iron gallium sulfide (Fe<sub>2</sub>Ga<sub>2</sub>S<sub>5</sub>) [P-3m1] | r²SCAN (remark: not the ground state) | largest spin moment on one atom: 3.543 μB